PBEsol+DMFT predicts that K substituting for Ti in ilmenite NiTiO₃ (R3̄) (1 out of 8) (remark: not the ground state) has a largest paramagnetic-state d-shell local moment at long times of 1.850 μ_B and a maximum short-time (τ = 0) d-shell moment of 1.894 μ_B.
PBEsol+DMFT predicts that the calcium yttrium nickel arsenide CaYNi₂As₂ (P3̄m1) has a largest paramagnetic-state d-shell local moment at long times of 0.065 μ_B and a maximum short-time (τ = 0) d-shell moment of 0.944 μ_B.
PBEsol+DMFT predicts that a (110)-oriented surface of manganese aluminum silicide Mn₂AlSi (P4/mmm) (8.1 Å slab) has a largest paramagnetic-state d-shell local moment at long times of 2.620 μ_B and a maximum short-time (τ = 0) d-shell moment of 3.009 μ_B.
PBEsol+DMFT gives Mn substituting for Co (next to 4 Co and 4 Ir) in IrCo2Ga (F-43m) (6.25% Mn) a largest paramagnetic-state d-shell local moment at long times of 3.488 μ_B and a maximum short-time (τ = 0) d-shell moment of 3.671 μ_B.
PBEsol+DMFT gives a neutral vacancy on the W sublattice (site 1 of 2) in titanium niobium tungsten nitride TiNbW₂N₄ (Amm2) (24-atom host supercell) a largest paramagnetic-state d-shell local moment at long times of 0.088 μ_B and a maximum short-time (τ = 0) d-shell moment of 1.575 μ_B.
PBEsol+DMFT predicts that a (110)-oriented surface of Co-Pt-Cu compound Co₂Pt₃Cu (P4/mmm) (7.6 Å slab) has a largest paramagnetic-state d-shell local moment at long times of 1.791 μ_B and a maximum short-time (τ = 0) d-shell moment of 1.972 μ_B.
PBEsol+DMFT gives a neutral Cr vacancy in CrCu7 (Fm-3m) (32-atom cell) a largest paramagnetic-state d-shell local moment at long times of 4.122 μ_B and a maximum short-time (τ = 0) d-shell moment of 4.232 μ_B.
PBEsol+DMFT gives a (110)-oriented surface of Nb-Ni compound NbNi (P4/mmm) (3.8 Å slab) a largest paramagnetic-state d-shell local moment at long times of 0.212 μ_B, a maximum short-time (τ = 0) d-shell moment of 1.807 μ_B and a ratio of the quasiparticle effective mass to the band mass of 1.274.
PBEsol+DMFT gives Si substituting for Al in Heusler NbCo₂Al (Fm3̄m) (1 out of 8) a largest paramagnetic-state d-shell local moment at long times of 0.567 μ_B and a maximum short-time (τ = 0) d-shell moment of 1.708 μ_B.
PBEsol+DMFT predicts that a (110)-oriented surface of Fe-Pt compound FePt₈ (I4/mmm) (11.7 Å slab) has a largest paramagnetic-state d-shell local moment at long times of 2.976 μ_B and a maximum short-time (τ = 0) d-shell moment of 3.105 μ_B.
PBEsol+DMFT gives Ni substituting for Co in CoAl11 (P-3m1) (1 in 4) a largest paramagnetic-state d-shell local moment at long times of 0.362 μ_B and a maximum short-time (τ = 0) d-shell moment of 1.377 μ_B.
PBEsol+DMFT gives Mg substituting for vanadium in α-Sr₂VO₄ (1 out of 5) a largest paramagnetic-state d-shell local moment at long times of 0.417 μ_B and a maximum short-time (τ = 0) d-shell moment of 1.491 μ_B.
PBEsol+DMFT gives the Mn-Fe-Pt-Ni compound Mn₂Fe₂PtNi (Amm2) a largest paramagnetic-state d-shell local moment at long times of 2.145 μ_B, a maximum short-time (τ = 0) d-shell moment of 2.829 μ_B and a ratio of the quasiparticle effective mass to the band mass of 3.489.
PBEsol+DMFT predicts that Ni2Si (P-62m) has a largest paramagnetic-state d-shell local moment at long times of 0.041 μ_B, a maximum short-time (τ = 0) d-shell moment of 0.976 μ_B and a ratio of the quasiparticle effective mass to the band mass of 1.233.
PBEsol+DMFT predicts that the Co-Cu-Al compound Co₂Cu₄Al (Cm) has a largest paramagnetic-state d-shell local moment at long times of 0.927 μ_B, a maximum short-time (τ = 0) d-shell moment of 1.646 μ_B and a ratio of the quasiparticle effective mass to the band mass of 2.027.
PBEsol+DMFT gives Ni8Si7Ge (R3) a largest paramagnetic-state d-shell local moment at long times of 0.041 μ_B, a maximum short-time (τ = 0) d-shell moment of 0.966 μ_B and a ratio of the quasiparticle effective mass to the band mass of 1.124.
PBEsol+DMFT predicts that the NiTeO₄(110) surface (Imma) (6.4 Å slab) (remark: not the ground state) has a largest paramagnetic-state d-shell local moment at long times of 1.011 μ_B and a maximum short-time (τ = 0) d-shell moment of 1.372 μ_B.
PBEsol+DMFT gives the Pd-Ag-Ga compound Pd₆AgGa₂ (Fmmm) a largest paramagnetic-state d-shell local moment at long times of 0.014 μ_B, a maximum short-time (τ = 0) d-shell moment of 0.678 μ_B and a ratio of the quasiparticle effective mass to the band mass of 1.030.
PBEsol+DMFT gives the Nb-Pt compound Nb₂Pt₃ (Immm) a largest paramagnetic-state d-shell local moment at long times of 0.067 μ_B, a maximum short-time (τ = 0) d-shell moment of 1.721 μ_B and a ratio of the quasiparticle effective mass to the band mass of 1.074.
PBEsol+DMFT gives the (010) surface of TiCu2 (Cmcm) (4.5 Å film) a largest paramagnetic-state d-shell local moment at long times of 0.262 μ_B and a maximum short-time (τ = 0) d-shell moment of 1.713 μ_B.
PBEsol+DMFT gives Zn substituting for Ga in V-Cr-Fe-Ga compound VCrFeGa (F4̄3m) (1 out of 8) a largest paramagnetic-state d-shell local moment at long times of 1.720 μ_B and a maximum short-time (τ = 0) d-shell moment of 2.548 μ_B.
PBEsol+DMFT predicts that a neutral vacancy on the Co sublattice in cobalt iodide CoI₃ (C2/m) (32-atom host supercell) has a largest paramagnetic-state d-shell local moment at long times of 0.181 μ_B and a maximum short-time (τ = 0) d-shell moment of 1.339 μ_B.
PBEsol+DMFT predicts that Zr substituting for Pt in L12 TiPt₃ (Pm3̄m) (with 16.7% zirconium) has a largest paramagnetic-state d-shell local moment at long times of 0.151 μ_B and a maximum short-time (τ = 0) d-shell moment of 1.598 μ_B.
PBEsol+DMFT gives Cl substituting for S (site 2 of 4) in NbWV2S8 (Imm2) (1 in 16) a largest paramagnetic-state d-shell local moment at long times of 0.527 μ_B and a maximum short-time (τ = 0) d-shell moment of 1.861 μ_B.